DFT results

Compound & Case & Theory & Remark & Result \\
\hline
adsorbed N$_{2}$H$_{4}$ → adsorbed NH$_{2}$NH + adsorbed H on Ru(0001) bearing 1.3 adsorbed chd per nm² & 1.59 nm² cell, chd: 1,3-cyclohexadiene & rev-vdW-DF2 & the search may have missed a lower arrangement of the layer & TS N···H distance (bond cleavage) 1.50 Å; TS imaginary mode frequency with a frozen slab (absolute value) 1226 cm-1; net adsorbate charge at the transition state from Bader analysis -0.21 e; zero-point vibrational energy correction to the forward reaction barrier -0.26 eV \\
surface step NH$_{3}$* + F* → NH$_{2}$* + HF* on ZrSi$_{2}$(021) (Si termination, cell setting c < a < b) & - & rev-vdW-DF2 & - & TS N···H distance (bond cleavage) 1.73 Å; H-F bond length in the transition state (forming bond) 0.99 Å; TS imaginary mode frequency with a frozen slab (absolute value) 104 cm-1; net adsorbate charge at the transition state from Bader analysis -0.82 e; zero-point vibrational energy correction to the forward reaction barrier -0.08 eV \\
hydrogen loss from adsorbed CH$_{3}$NH$_{2}$ (CH$_{3}$NH$_{2}$* → CH$_{3}$NH* + H*) on the Mo/Si-terminated (110) slab of tetragonal MoSi$_{2}$ & - & rev-vdW-DF2 & - & TS N···H distance (bond cleavage) 1.59 Å; TS imaginary mode frequency with a frozen slab (absolute value) 1000 cm-1; net adsorbate charge at the transition state from Bader analysis -0.48 e; zero-point vibrational energy correction to the forward reaction barrier -0.25 eV \\
CCHNH$_{2}$(a) → CCHNH(a) + H(a) on CoSi$_{2}$(110)-Co/Si & - & rev-vdW-DF2 & - & TS N···H distance (bond cleavage) 1.43 Å; TS imaginary mode frequency with a frozen slab (absolute value) 982 cm-1; net adsorbate charge at the transition state from Bader analysis -1.71 e; zero-point vibrational energy correction to the forward reaction barrier -0.18 eV \\